{"compound": "Mn2IrGe", "space_group": "P4/mmm", "method": "DFT-r2SCAN", "remark": "metallic, and in good metals electrons carry most of the heat", "B/G": 2.05, "speed of longitudinal sound waves [km s⁻¹]": 4.89, "transverse sound velocity [km s⁻¹]": 2.66, "average acoustic velocity [km s⁻¹]": 2.97, "characteristic Debye temperature Θ [K]": 366, "amorphous limit of the lattice thermal conductivity [W m⁻¹ K⁻¹]": 0.98}
{"compound": "Na2Cu(OH)4", "space_group": "Pna21", "method": "DFT-r2SCAN", "B/G": 1.57, "speed of longitudinal sound waves [km s⁻¹]": 5.02, "transverse sound velocity [km s⁻¹]": 2.95, "average acoustic velocity [km s⁻¹]": 3.27, "characteristic Debye temperature Θ [K]": 467, "amorphous limit of the lattice thermal conductivity [W m⁻¹ K⁻¹]": 1.4}
{"compound": "BaZrP₂", "space_group": "R3̄m", "method": "r2SCAN+rVV10", "remark": "metallic, and in good metals electrons carry most of the heat", "B/G": 1.62, "speed of longitudinal sound waves [km s⁻¹]": 5.37, "transverse sound velocity [km s⁻¹]": 3.12, "average acoustic velocity [km s⁻¹]": 3.46, "characteristic Debye temperature Θ [K]": 354, "amorphous limit of the lattice thermal conductivity [W m⁻¹ K⁻¹]": 0.76}
{"compound": "CrIr₂Zn", "space_group": "P4/mmm", "method": "DFT-r2SCAN", "remark": "metallic, and in good metals electrons carry most of the heat", "B/G": 2.12, "speed of longitudinal sound waves [km s⁻¹]": 4.99, "transverse sound velocity [km s⁻¹]": 2.68, "average acoustic velocity [km s⁻¹]": 2.99, "characteristic Debye temperature Θ [K]": 374, "amorphous limit of the lattice thermal conductivity [W m⁻¹ K⁻¹]": 1.0}
{"compound": "Rb₂Hg₃Se₄", "space_group": "Ibam", "method": "r2SCAN+rVV10", "B/G": 2.95, "speed of longitudinal sound waves [km s⁻¹]": 2.36, "transverse sound velocity [km s⁻¹]": 1.14, "average acoustic velocity [km s⁻¹]": 1.28, "characteristic Debye temperature Θ [K]": 123, "amorphous limit of the lattice thermal conductivity [W m⁻¹ K⁻¹]": 0.27}
{"compound": "MgCrN₂", "space_group": "P6₃/mmc", "method": "DFT-r2SCAN", "B/G": 1.08, "speed of longitudinal sound waves [km s⁻¹]": 9.72, "transverse sound velocity [km s⁻¹]": 6.26, "average acoustic velocity [km s⁻¹]": 6.87, "characteristic Debye temperature Θ [K]": 996, "amorphous limit of the lattice thermal conductivity [W m⁻¹ K⁻¹]": 2.9}
{"compound": "K₃Tl₃PtO₈", "space_group": "R3̄m", "method": "DFT-r2SCAN", "B/G": 2.23, "speed of longitudinal sound waves [km s⁻¹]": 4.20, "transverse sound velocity [km s⁻¹]": 2.23, "average acoustic velocity [km s⁻¹]": 2.49, "characteristic Debye temperature Θ [K]": 293, "amorphous limit of the lattice thermal conductivity [W m⁻¹ K⁻¹]": 0.75}
{"compound": "3R-Lu₂CCl₂", "method": "r2SCAN+rVV10", "B/G": 1.56, "speed of longitudinal sound waves [km s⁻¹]": 3.44, "transverse sound velocity [km s⁻¹]": 2.02, "average acoustic velocity [km s⁻¹]": 2.24, "characteristic Debye temperature Θ [K]": 246, "amorphous limit of the lattice thermal conductivity [W m⁻¹ K⁻¹]": 0.56}
{"compound": "antiperovskite Li3OBr", "space_group": "Pm-3m", "method": "DFT-r2SCAN", "B/G": 1.33, "speed of longitudinal sound waves [km s⁻¹]": 5.83, "transverse sound velocity [km s⁻¹]": 3.57, "average acoustic velocity [km s⁻¹]": 3.94, "characteristic Debye temperature Θ [K]": 508, "amorphous limit of the lattice thermal conductivity [W m⁻¹ K⁻¹]": 1.4}
{"compound": "Ir₃Cu₂", "space_group": "R3̄m", "method": "DFT-r2SCAN", "remark": "metallic, and in good metals electrons carry most of the heat", "B/G": 2.14, "speed of longitudinal sound waves [km s⁻¹]": 5.07, "transverse sound velocity [km s⁻¹]": 2.72, "average acoustic velocity [km s⁻¹]": 3.04, "characteristic Debye temperature Θ [K]": 381, "amorphous limit of the lattice thermal conductivity [W m⁻¹ K⁻¹]": 1.0}
{"compound": "Sc₂Mg₇", "space_group": "P3̄1m", "method": "DFT-r2SCAN", "remark": "metallic, and in good metals electrons carry most of the heat", "B/G": 1.67, "speed of longitudinal sound waves [km s⁻¹]": 6.06, "transverse sound velocity [km s⁻¹]": 3.50, "average acoustic velocity [km s⁻¹]": 3.88, "characteristic Debye temperature Θ [K]": 405, "amorphous limit of the lattice thermal conductivity [W m⁻¹ K⁻¹]": 0.89}
{"compound": "SrPt₄B₄", "space_group": "I4/m", "method": "DFT-r2SCAN", "remark": "metallic, and in good metals electrons carry most of the heat", "B/G": 5.10, "speed of longitudinal sound waves [km s⁻¹]": 4.34, "transverse sound velocity [km s⁻¹]": 1.71, "average acoustic velocity [km s⁻¹]": 1.94, "characteristic Debye temperature Θ [K]": 241, "amorphous limit of the lattice thermal conductivity [W m⁻¹ K⁻¹]": 0.75}
{"compound": "MnCoAl12", "space_group": "Amm2", "method": "DFT-r2SCAN", "remark": "metallic, and in good metals electrons carry most of the heat", "B/G": 1.69, "speed of longitudinal sound waves [km s⁻¹]": 7.40, "transverse sound velocity [km s⁻¹]": 4.26, "average acoustic velocity [km s⁻¹]": 4.73, "characteristic Debye temperature Θ [K]": 573, "amorphous limit of the lattice thermal conductivity [W m⁻¹ K⁻¹]": 1.5}
{"compound": "AgV₃O₈", "space_group": "P2₁/m", "method": "DFT-r2SCAN", "B/G": 2.10, "speed of longitudinal sound waves [km s⁻¹]": 4.80, "transverse sound velocity [km s⁻¹]": 2.59, "average acoustic velocity [km s⁻¹]": 2.89, "characteristic Debye temperature Θ [K]": 371, "amorphous limit of the lattice thermal conductivity [W m⁻¹ K⁻¹]": 1.0}
{"compound": "Y₂PtSn₂", "space_group": "C2/m", "method": "DFT-r2SCAN", "remark": "metallic, and in good metals electrons carry most of the heat", "B/G": 2.15, "speed of longitudinal sound waves [km s⁻¹]": 4.17, "transverse sound velocity [km s⁻¹]": 2.23, "average acoustic velocity [km s⁻¹]": 2.50, "characteristic Debye temperature Θ [K]": 257, "amorphous limit of the lattice thermal conductivity [W m⁻¹ K⁻¹]": 0.57}
{"compound": "SrPd₄In₆", "space_group": "I4̄2m", "method": "DFT-r2SCAN", "remark": "metallic, and in good metals electrons carry most of the heat", "B/G": 2.60, "speed of longitudinal sound waves [km s⁻¹]": 3.94, "transverse sound velocity [km s⁻¹]": 1.99, "average acoustic velocity [km s⁻¹]": 2.23, "characteristic Debye temperature Θ [K]": 235, "amorphous limit of the lattice thermal conductivity [W m⁻¹ K⁻¹]": 0.55}
{"compound": "LaIrCuAl₅", "space_group": "Imm2", "method": "DFT-r2SCAN", "remark": "metallic, and in good metals electrons carry most of the heat", "B/G": 1.71, "speed of longitudinal sound waves [km s⁻¹]": 5.45, "transverse sound velocity [km s⁻¹]": 3.13, "average acoustic velocity [km s⁻¹]": 3.47, "characteristic Debye temperature Θ [K]": 394, "amorphous limit of the lattice thermal conductivity [W m⁻¹ K⁻¹]": 0.95}
{"compound": "LaPd₃Zn₂", "space_group": "P6/mmm", "method": "DFT-r2SCAN", "remark": "metallic, and in good metals electrons carry most of the heat", "B/G": 2.37, "speed of longitudinal sound waves [km s⁻¹]": 4.58, "transverse sound velocity [km s⁻¹]": 2.38, "average acoustic velocity [km s⁻¹]": 2.66, "characteristic Debye temperature Θ [K]": 303, "amorphous limit of the lattice thermal conductivity [W m⁻¹ K⁻¹]": 0.76}
{"compound": "Nb₂Cr₄Si₅", "space_group": "Ibam", "method": "DFT-r2SCAN", "remark": "metallic, and in good metals electrons carry most of the heat", "B/G": 1.29, "speed of longitudinal sound waves [km s⁻¹]": 7.44, "transverse sound velocity [km s⁻¹]": 4.59, "average acoustic velocity [km s⁻¹]": 5.06, "characteristic Debye temperature Θ [K]": 639, "amorphous limit of the lattice thermal conductivity [W m⁻¹ K⁻¹]": 1.7}
{"compound": "MnRuAs", "space_group": "P6̄2m", "method": "DFT-r2SCAN", "remark": "metallic, and in good metals electrons carry most of the heat", "B/G": 2.31, "speed of longitudinal sound waves [km s⁻¹]": 5.59, "transverse sound velocity [km s⁻¹]": 2.93, "average acoustic velocity [km s⁻¹]": 3.28, "characteristic Debye temperature Θ [K]": 398, "amorphous limit of the lattice thermal conductivity [W m⁻¹ K⁻¹]": 1.1}
{"compound": "Ca₂Ir₂Ga", "space_group": "C2/c", "method": "DFT-r2SCAN", "remark": "metallic, and in good metals electrons carry most of the heat", "B/G": 2.61, "speed of longitudinal sound waves [km s⁻¹]": 4.05, "transverse sound velocity [km s⁻¹]": 2.04, "average acoustic velocity [km s⁻¹]": 2.29, "characteristic Debye temperature Θ [K]": 247, "amorphous limit of the lattice thermal conductivity [W m⁻¹ K⁻¹]": 0.60}
{"compound": "Mg₃PtGa₃Si₂", "space_group": "P6̄2m", "method": "DFT-r2SCAN", "remark": "metallic, and in good metals electrons carry most of the heat", "B/G": 2.02, "speed of longitudinal sound waves [km s⁻¹]": 5.10, "transverse sound velocity [km s⁻¹]": 2.78, "average acoustic velocity [km s⁻¹]": 3.10, "characteristic Debye temperature Θ [K]": 359, "amorphous limit of the lattice thermal conductivity [W m⁻¹ K⁻¹]": 0.89}
{"compound": "LaRhTeO₆", "space_group": "P3̄1c", "method": "DFT-r2SCAN", "B/G": 2.77, "speed of longitudinal sound waves [km s⁻¹]": 5.94, "transverse sound velocity [km s⁻¹]": 2.93, "average acoustic velocity [km s⁻¹]": 3.29, "characteristic Debye temperature Θ [K]": 409, "amorphous limit of the lattice thermal conductivity [W m⁻¹ K⁻¹]": 1.1}
{"compound": "Ni₁₂SiSb₃", "space_group": "P4/mmm", "method": "DFT-r2SCAN", "remark": "metallic, and in good metals electrons carry most of the heat", "B/G": 2.62, "speed of longitudinal sound waves [km s⁻¹]": 5.60, "transverse sound velocity [km s⁻¹]": 2.82, "average acoustic velocity [km s⁻¹]": 3.16, "characteristic Debye temperature Θ [K]": 411, "amorphous limit of the lattice thermal conductivity [W m⁻¹ K⁻¹]": 1.2}